DFT results

With HSE06-D3(BJ)//r2SCAN+rVV10, we obtain for bis(ethylcyclopentadienyl)ruthenium adsorbed on a full inhibitor layer of tris(dimethylamino)(methyl)silane (bound by SiMe(NMe2)3 + H* → SiC5H15N2* + C2H7N; 1.4 per nm²), less one molecule per cell, on amorphous SiO2 with 4.1 OH per nm² (1.45 nm² cell) (remark: not checked against measurements; one patch of a glass that a learned potential made; the slab has a lower form) a molecular adsorption energy, E(surface + molecule) − E(surface) − E(molecule) of -1.25 eV.
With rev-vdW-DF2//r2SCAN+rVV10, we obtain for methoxo(methyl)bis(methylcyclopentadienyl)hafnium adsorbed on a full inhibitor layer of bis(dimethylamino)dimethylsilane (bound by SiMe2(NMe2)2 → SiC4H12N* + C2H6N*; 1.3 per nm²) on clean W(110) (1.48 nm² cell) (remark: not checked against measurements) a molecular adsorption energy, E(surface + molecule) − E(surface) − E(molecule) of -0.67 eV.
Calculations on (cyclopentadienyl)tris(dimethylamido)hafnium adsorbed on a full inhibitor layer of acetic acid (bound by AcOH + NH2* → C2H3O2* + NH3; 4.3 per nm²), less one molecule per cell, on a-Si$_3$N$_4$ with 4.3 NH$_2$/nm² and 4.3 NH/nm² (1.16 nm² cell) with rev-vdW-DF2//r2SCAN+rVV10 (remark: not checked against measurements; one patch of a glass that a learned potential made; the slab has a lower form) yield a molecular adsorption energy, E(surface + molecule) − E(surface) − E(molecule) of -0.72 eV.
With r2SCAN+rVV10, we obtain for tetrakis(dimethylamido)hafnium adsorbed on a full inhibitor layer of aniline (bound by aniline + OH* → C6H6N* + H2O; 4.2 per nm²) on a-HfO$_2$ (6.7 OH/nm²) (1.19 nm² cell) (remark: not checked against measurements; one patch of a glass that a learned potential made) a molecular adsorption energy, E(surface + molecule) − E(surface) − E(molecule) of -0.72 eV.
Calculations on bis(ethylbenzene)molybdenum adsorbed on a full inhibitor layer of acetylacetone (enol) (bound by Hacac → C5H7O2* + ½ H2; 3.4 per nm²) on clean (100)-oriented TiN surface (1.78 nm² cell) with optB88-vdW//r2SCAN+rVV10 (remark: not checked against measurements) yield a molecular adsorption energy, E(surface + molecule) − E(surface) − E(molecule) of -0.89 eV.
With RPBE//r2SCAN+rVV10, we obtain for bis(ethylcyclopentadienyl)ruthenium adsorbed on Ru(0001), with a full layer of H in fcc hollows (1.01 nm² cell) (remark: not checked against measurements) a molecular adsorption energy, E(surface + molecule) − E(surface) − E(molecule) of 0.28 eV.
Calculations on bis(diethylamino)silane adsorbed on clean Mo(110) (1.12 nm² cell) with RPBE//r2SCAN+rVV10 (remark: not checked against measurements; crowded by its periodic images) yield a molecular adsorption energy, E(surface + molecule) − E(surface) − E(molecule) of -1.11 eV.
Calculations on MoCl5 adsorbed on a full inhibitor layer of butylsilane (bound by SiH3(nBu) + H* → SiC4H11* + H2; 2.7 per nm²), less one molecule per cell, on a-Al$_2$O$_3$ (7.2 OH/nm²) (1.11 nm² cell) with HSE06-D3(BJ)//r2SCAN+rVV10 (remark: not checked against measurements; one patch of a glass that a learned potential made; the slab has a lower form) yield a molecular adsorption energy, E(surface + molecule) − E(surface) − E(molecule) of -1.44 eV.
Calculations on methylsilane adsorbed on 2×1-reconstructed Ge(100) with both atoms of each dimer terminated by one H apiece (1.28 nm² cell) with rev-vdW-DF2//r2SCAN+rVV10 (remark: not checked against measurements) yield a molecular adsorption energy, E(surface + molecule) − E(surface) − E(molecule) of -0.24 eV.
Calculations on MoO2Cl2 adsorbed on amorphous WO$_3$ with an OH density of 4.1 nm⁻², as a model of native W oxide (1.46 nm² cell) with ωB97M-V//r2SCAN+rVV10 (remark: not checked against measurements; one patch of a glass that a learned potential made) yield a molecular adsorption energy, E(surface + molecule) − E(surface) − E(molecule) of -0.83 eV.
Calculations on RuO4 adsorbed on AlN(0001) slab in which three of every four top aluminum atoms carry NH$_2$ and the fourth carries NH$_3$ (1.00 nm² cell) with rev-vdW-DF2//r2SCAN+rVV10 (remark: not checked against measurements; the polar slab has an unscreened field) yield a molecular adsorption energy, E(surface + molecule) − E(surface) − E(molecule) of -0.40 eV.
With r2SCAN+rVV10, we obtain for SiH4 adsorbed on amorphous Si$_2$N$_2$O substrate exposing 1.7 NH$_2$, 3.4 OH and 3.4 NH sites per square nanometer (1.18 nm² cell) (remark: not checked against measurements; one patch of a glass that a learned potential made; the slab has a lower form) a molecular adsorption energy, E(surface + molecule) − E(surface) − E(molecule) of -0.30 eV.